{"compound": "monoclinic Cs₃TcN₃", "space_group": "C2/m", "method": "r2SCAN+rVV10 shifted to the HSE06 gap", "RI at 589 nm (25° from the c axis)": 2.20, "b-axis refractive index at 589 nm": 2.51, "refractive index n at 40° from [100] (λ = 589 nm)": 2.84}
{"compound": "orthorhombic La₃ScS₆", "space_group": "Pnnm", "method": "r2SCAN shifted to the HSE06 gap", "refractive index along the a axis at 589 nm": 2.84, "b-axis refractive index at 589 nm": 2.88, "nc(589 nm)": 2.85}
{"compound": "tetragonal Ca₂(HF)₂(AsF₆)(HF₂)₂F", "space_group": "P4₃22", "method": "r2SCAN shifted to the HSE06 gap", "no(589 nm)": 1.40, "nc(589 nm)": 1.42}
{"compound": "monoclinic Rb₂SiOS₂", "space_group": "C2/m", "method": "r2SCAN+rVV10 shifted to the HSE06 gap", "b-axis refractive index at 589 nm": 1.73, "RI at 589 nm (58° from the c axis)": 1.79, "refractive index n at 18° from [100] (λ = 589 nm)": 1.91}